Calculated properties

monoclinic Sc₄In₃N₇ (#12), +2% uniaxial deformation along [010] by SevenNet-l3i5 (machine-learned potential) => energy relative to the unstrained cell 3.543 meV/atom, uniaxial stress, positive in tension 4.521 GPa
WS₂ (tungsten disulphide), two-dimensional (2D) nanosheet, +2% equibiaxial in-plane strain by WC => energy relative to the unstrained cell 11.91 meV/atom, mean in-plane stress, positive in tension 3.420 N/m
NbSe₂ (niobium diselenide), two-dimensional (2D) nanosheet, +1.2% equibiaxial in-plane strain by PET-MAD-S 1.6 (machine-learned potential) => energy relative to the unstrained cell 2.970 meV/atom, mean in-plane stress, positive in tension 1.108 N/m
tetragonal CdZnO₂ (#115), +1.5% uniaxial deformation along [100] by DFT (PBE) => energy relative to the unstrained cell 0.755 meV/atom, uniaxial stress, positive in tension 1.171 GPa
θ-tantalum mononitride (#187), +2.4% axial strain along [11̄00] at fixed cross-section by MACE-MPA-0 (machine-learned potential) => energy relative to the unstrained cell 13.05 meV/atom, uniaxial stress, positive in tension 15.95 GPa
Fe3Co4Pt (Cmmm), -2.4% uniaxial strain along [001] by EAM (force field) (remark: doubtful: it relaxed to a cell whose proportions differ from the given one's by over 8%) => energy relative to the unstrained cell 4.299 meV/atom, uniaxial stress, positive in tension -4.888 GPa
orthorhombic GeSi₂C₂Sn (#44), ε_biax = +1.5% in the (010) plane by DFT-LDA (remark: doubtful) => energy relative to the unstrained cell 5.457 meV/atom
cubic perovskite BZO, ε_biax = +2.4% in the (110) plane, all other strains zero by PW91 => energy relative to the unstrained cell 18.00 meV/atom, mean in-plane stress, positive in tension 7.726 GPa